{"formula": "ZB InP", "case": "point defect Fe_In, charge -1, spin 2, about D2d symmetry, nucleus: In with 4 P at 2.54 to 2.57 Å, 4.13 Å from the atom with the most spin, mean of 8 alike", "xc": "DD-PBE0 on HSE06 geometries", "remark": "the isotropic part lacks core polarization", "isotropic ¹¹⁵In hyperfine coupling a [MHz]": 11.6, "axial ¹¹⁵In hyperfine coupling b (A∥ = a + 2b) [MHz]": 0.77}